Crystal, Symmetry, System, Functional, Remark, Result
"Si(100)-(2×1), with one H on each dimer atom, then modified (added HCl: 2.5 per nm²)", -, "recoil ejection of Cl from the surface, kick along the outward normal to the Cl atom, which has 1 Cl-Si bond to the surface and is outermost, 1.18 nm² cell at 0 K, one trajectory after a recoil of 4.792 eV, the departing fragment being the kicked atoms with any ligands that hung on them, less any that have broken away", r²SCAN molecular dynamics, -, maximum backward pull on the departing fragment 2.73 eV/Å; vertical rise of the escaping fragment at the force maximum 2.12 Å
"InGaZnO4 (amorphous, low density, 4.75 g/cm³)", -, "O atom (bonded to 2 In and 1 Ga; to 2 In and 1 Zn without the defect; 2.35 Å from the defect) at an O vacancy with one H 4.3 Å away (charge +1; as H on metal; the missing O was bonded to 2 In and 1 Ga; the metals nearest to the vacant site are Ga at 1.9 Å, In at 2.4 Å, In at 2.9 Å, Zn at 3.3 Å and Zn at 4.0 Å)", r2SCAN meta-GGA, "not checked against measurements; a learned potential made the glass; without the cell's charged background, about 0.2 eV higher per unit of positive charge; with the core hole its sign may differ", initial-state oxygen 1s core-electron binding energy minus its mean value in the film without defects 0.24 eV; initial-state oxygen 1s core-electron binding energy minus that of the same atom without the defect 0.21 eV
α-cristobalite SiO2(101) with 4.9 single silanols per nm², -, "band of the C-H stretch of CH bonded to two C and Zr (5 modes per cell) at the reacting site after the step O-SiMe3* + ZrCp(NMe2)3 → O-Zr(C5H5)(NMe2)2* + SiMe3(NMe2) (earlier: SiMe3(NMe2) binds at O-H and loses NMe2 as HNMe2), 1.6 nm² cell", r²SCAN+rVV10, the product may have lower forms, average length of the stretching bonds 1.081 Å; axial component of the bond's Cartesian interatomic force constant 33.6 eV/Å²
reaction Ru(CH2CHCH2)2(cod)* → Ru(CH2CHCH2)(cod)* + CH2CHCH2* on Ru(0001) precovered with 7.5 O per nm², -, "1.59 nm² cell, cod: 1,5-cyclooctadiene", harmonic transition-state theory on optB88-vdW//rev-vdW-DF2, "the same calculation in rev-vdW-DF2 missed its lab check on clean surfaces' barriers; the saddle is mainly another motion than the bond's breaking; may be too fast, as any rise to the separated fragments isn't counted", "log10(k1/s⁻¹), forward step, T = 200 °C 1.5; log10(k1/s⁻¹), forward step, T = 300 °C 3.6; log10(k1/s⁻¹), forward step, T = 400 °C 5.0"
corundum (Al2O3), -, "C–La complex (CO–LaAl), charge -1, spin 1/2, about C1 symmetry, nucleus: C with 3 Al at 1.89 to 1.96 Å and 1 La at 2.32 Å, part of the defect and with the most spin", HSE06 hybrid DFT, -, "isotropic ¹³C hyperfine coupling constant 41.2 MHz; dipolar part of the ¹³C hyperfine interaction, (A∥ − A_iso)/2 65.1 MHz; integrated spin magnetization in the atom's Voronoi volume 0.739 electrons; s-projected spin magnetization within the atom's PAW sphere 0.018 electrons; p-projected spin magnetization within the atom's PAW sphere 0.365 electrons"
polar orthorhombic (Pca21) HfO2 with Gd on 12.5% of the cation sites and compensating vacancies on 3.12% of the O sites, -, "epitaxially strained to the (001) plane of the polar phase at 0% biaxial strain, in its own lowest-energy orientation, single Hf28Gd4O62 SQS", r²SCAN+rVV10, not checked against measurements; 4f levels left out, computed energy gap (counting any defect levels) 4.2 eV
clean (10-10) surface of wurtzite ZnO, -, "C atom (in C3H7O; bonded to 3 H and C; one of 2 alike) of the adsorbed product of the step Ti(OiPr)4 → Ti(OiPr)3* + OiPr*, coverage = 0.75/nm2", PBEsol ΔSCF on r²SCAN+rVV10 geometries, not checked against measurements; the product may have lower forms, core-level C 1s binding-energy shift (relative to C bonded to 3 H and C in gaseous Ti(OiPr)4) -0.36 eV
wurtzite GaN, "P6_3mc, no. 186", "Ca–Sc complex (CaGa–ScGa), charge 0, spin 1/2, about C1 symmetry, nucleus: N with 3 Ga at 1.96 to 1.99 Å and 1 Ca at 2.25 Å, with the most spin", PBEsol on HSE06 geometries, -, ¹⁴N isotropic hyperfine coupling constant 13.4 MHz; dipolar hyperfine coupling T of ¹⁴N (A∥ = A_iso + 2T) 19.0 MHz; e²Qq/h (¹⁴N) 0.55 MHz; integrated spin magnetization in the atom's Voronoi volume 0.410 electrons